DFT results

(10-10) slab in vacuum with 6 cation layers cleaved from bulk wurtzite ZnO (space group P6_3mc), at -2% biaxial strain, bare by r2SCAN+rVV10 (remark: not checked against measurements) → in-plane normal stress of the equally strained bulk along the 3.17 Å lattice vector (positive in tension) -3.35 GPa, bulk stress σ_yy at the same strain (y in-plane and perpendicular to the 3.17 Å cell edge, tension positive) -3.77 GPa, σ_12 magnitude for bulk material strained to match the film (axis 1 along the 3.17 Å cell edge, axis 2 in-plane) 0.01 GPa, diagonal component of the surface stress tensor along the 3.17 Å cell edge (tension positive) -1.78 N/m, surface stress σ_s perpendicular to the 3.17 Å cell vector (negative if compressive) -1.11 N/m, surface shear stress magnitude along the 3.17 Å cell vector 0.01 N/m